Calculated properties

Within HSE06+D3, Pb3Br2F4 (space group P-3m1, trigonal) is found to have a calculated direct gap E_g^dir of 4.30 eV and a density of 6.97 g/cm3.
VReO6 (space group C2, monoclinic) was studied in hybrid DFT (HSE06), where its calculated direct gap E_g^dir equals 3.02 eV.
Within hybrid DFT (HSE06), CsAlSiO4 (space group P31c, trigonal) is found to have a calculated direct gap E_g^dir of 6.46 eV.
KNaBa2V2O8 (space group P-3m1, trigonal) was studied in hybrid DFT (HSE06), where its calculated direct gap E_g^dir equals 5.44 eV.
Bi2MoO6 (space group Fmm2, orthorhombic) was studied in r2SCAN+U, where its calculated direct gap E_g^dir equals 2.81 eV.
Within hybrid DFT (HSE06), ThTeF2 (space group I-4m2, tetragonal) is found to have a calculated direct gap E_g^dir of 3.50 eV.
Within HSE06+D3, BeAl3As3I2 (space group C2221, orthorhombic) is found to have a calculated direct gap E_g^dir of 2.55 eV, a density of 4.23 g/cm3 and a signed distance to the hull of all other phases (positive above) of 31 meV/atom.
Cs4CdZnO4 (space group P21212, orthorhombic) was studied in hybrid DFT (HSE06), where its calculated direct gap E_g^dir equals 3.23 eV.
TaRhTe2 (space group P3m1, trigonal) was studied in hybrid DFT (HSE06), where its calculated direct gap E_g^dir equals 1.13 eV.
ZnBeO2 (space group Pna21, orthorhombic) was studied in hybrid DFT (HSE06), where its calculated direct gap E_g^dir equals 4.77 eV.
Ag2ZnTiO4 (space group C2/m, monoclinic) was studied in hybrid DFT (HSE06), where its calculated direct gap E_g^dir equals 2.58 eV.
sodium yttrium oxide (space group R-3m, rhombohedral) was studied in hybrid DFT (HSE06), where its calculated direct gap E_g^dir equals 6.06 eV.